First-principles data

Compound; Symmetry; Functional; ΔEf [eV per atom]; observed
lanthanum sulphate; R-3c, No. 167; r²SCAN; -2.30; La2(SO4)3 (C2/c): formation enthalpy -942 kcal/mol (298 K, recommended value)